We ran r2SCAN+rVV10 on cubic In3SbTe3 (I4132) and found that its density is 6.52 g/cm3, its ΔE vs. competing phases is 157 meV atom⁻¹, its cohesive energy (E_coh) is 2.83 eV per atom and its density of states at the Fermi energy is 0.52 per eV per atom.